First-principles data

HSE06 predicts that the (10-10) surface of Cu11Al in P-62m (7.6 Å film) has a work function Φ of 4.27 eV.
PBEsol predicts that the (110) surface of La4Pd2Sn5 in C2/m (8.6 Å film) has a work function Φ of 3.83 eV.
HSE06 predicts that a (11-20)-oriented surface of Sc4C2F in R-3m, #166 (d_slab = 8.2 Å) has a work function Φ of 3.04 eV.
r2SCAN gives a (100)-oriented surface of PtNi8 in I4/mmm, #139 (d_slab = 7.5 Å) a work function Φ of 4.21 eV.